Calculated properties

Compound, Space group, Method, Remark, Result
ErNi2Ge2, I4/mmm, r²SCAN, 4f moments left out, magnetic moment 0.00 μ_B/atom
TlBi2O4Cl, "P4/mmm, #123", r2SCAN+rVV10, -, mean atomic volume 16.5 Å³/atom
Pb3GeO5, P21, r²SCAN, -, magnetic moment 0.00 μ_B/atom
Li4Be2CO2, R-3m, r²SCAN, -, density 2.29 g/cm³; cohesion energy 4.29 eV/atom